Computed values

## chromium platinum sulfide CrPtS4 (space group P2/m, No. 10), +3% (100) biaxial strain
rVV10 results
average DOS within approximately ±0.2 eV of the Fermi level: 0.426 states/eV per atom
spin polarization near EF: 33.03 %
largest local magnetic moment (spin contribution): 2.457 Bohr magnetons
energy difference ΔE with respect to the unstrained lattice: 15.37 meV per atom
average in-plane stress (σxx + σyy)/2 (tensile > 0): 4.416 GPa

## ZB GaAs, -3% biaxial (001) strain at constant perpendicular cell length
DFT (LDA) results
minimum optical phonon frequency ω_min at the Γ point (imaginary modes negative): 289.0 cm⁻¹

## Pb2NBr (space group R-3m), on the lattice of Pb2NI
DFT-r2SCAN results
average DOS within approximately ±0.2 eV of the Fermi level: 0.088 states/eV per atom

## tetragonal PbTiO3 (space group P4mm), +1.5% biaxial strain in the (001) plane, other dimensions held
DFT-PBE results
remark: doubtful: it relaxed to a cell whose proportions differ from the given one's by over 8%
effective mass of electrons: 1.04 mₑ

## GeSc2Se2Te2 (space group I-4m2, No. 119)
DFT-PBEsol results
cell length a: 5.588 angstrom
lattice parameter c: 11.41 angstrom
crystal density: 5.365 g/cm³
mean nearest-neighbor separation: 2.767 angstrom
shortest center-to-vertex distance in the Ge coordination polyhedron: 2.797 angstrom
longest Ge bond length in the first coordination shell: 2.889 angstrom

## 2H-InAs, strained +1.5% in shear between [1-100] and [11-20]
DFT (LDA) results
mean nearest-neighbor separation: 2.608 angstrom
shortest center-to-vertex distance in the As coordination polyhedron: 2.608 angstrom
longest As bond length in the first coordination shell: 2.619 angstrom

## sodium silver niobium oxide NaAgNb2O6 (space group R3, No. 146)
SevenNet-0 (machine-learned potential) results
c44: 22.59 GPa
Poisson's ratio νH in the Hill approximation: 0.370
vL (polycrystal): 5.234 km s⁻¹
shear sound speed (polycrystalline): 2.377 km s⁻¹
Debye temperature ΘD from the average sound velocity: 341.6 K

## Cd4SSe2Te (space group Pm, No. 6)
DFT-PBEsol results
minimum optical phonon frequency ω_min at the Γ point (imaginary modes negative): 23.31 cm⁻¹

## GdHgPb (space group P63/mmc)
PET-OMat-S (machine-learned potential) results
bulk elastic modulus: 48 GPa

## baddeleyite-type TiO2 (space group P21/c)
DFT-PBEsol results
crystal density: 4.630 g/cm³
mean nearest-neighbor separation: 1.911 angstrom
cell length a: 4.782 angstrom
lattice constant b: 4.863 angstrom
lattice parameter c: 5.003 angstrom
angle between the a and c axes of the conventional cell: 100.0 °
observed: density = 4.72 g/cm³ (akaogiite)

## anatase HfO2, +1% (001) biaxial strain
DFT-PBEsol results
minimum optical phonon frequency ω_min at the Γ point (imaginary modes negative): 115.6 cm⁻¹

## tantalum vanadium oxide Ta2VO6 (space group Cmmm, No. 65)
DFT-PBE results
crystal density: 8.090 g/cm³
mean nearest-neighbor separation: 1.986 angstrom
cell length a: 6.726 angstrom
lattice constant b: 6.810 angstrom
lattice parameter c: 9.121 angstrom

## SnCdGe2O7 (space group C2, No. 5)
r2SCAN+rVV10 results
formation energy: -1.82 eV atom⁻¹

## cobalt hydride CoH (space group Fm-3m, No. 225)
DFT-PBE results
net spin moment: 0.59 μ_B/atom

## Ga3InSe3S (space group P3m1, No. 156)
PBE+D3(BJ) results
minimum optical phonon frequency ω_min at the Γ point (imaginary modes negative): 21.89 cm⁻¹

## WGe2SiO8 (space group Immm), -2.4% biaxial strain in the (001) plane
PET-MAD-S 1.6 (machine-learned potential) results
mean atomic volume: 9.1 Å³/atom

## intermetallic AgAl (space group P-6m2, No. 187), +1.6% (0001) biaxial strain
PET-MAD-S 1.6 (machine-learned potential) results
minimum optical phonon frequency ω_min at the Γ point (imaginary modes negative): 124.6 cm⁻¹

## Al4PAs3 (space group Pmm2)
PET-OMat-S (machine-learned potential) results
Debye temperature ΘD from the average sound velocity: 411.1 K

## SbTaCl8 (space group Cmmm)
GLLB-SC results
calculated band-gap energy: 2.08 eV

## ZrGe3O8 (space group P2/c, No. 13), P2/c atomic arrangement with 50% mixed pairs
DFT-PBEsol results
mean atomic volume: 11.5 Å³/atom

## SrZrSe3 (space group P63/mmc), at 1.5 GPa
RPBE results
calculated band-gap energy: 0.00 eV

## InAlAsBi (space group R3m, No. 160)
SCAN results
formation energy: -0.19 eV atom⁻¹

## niobium molybdenum oxide NbMoO5 (space group Amm2, No. 38), +2% (010) biaxial strain
DFT-PBEsol results
remark: doubtful
net spin moment: 0.00 μ_B/atom

## GeSb2Te4 (space group R-3m, No. 166), +1.5% (10-10) biaxial strain
PET-OMAD-S (machine-learned potential) results
mean atomic volume: 29.0 Å³/atom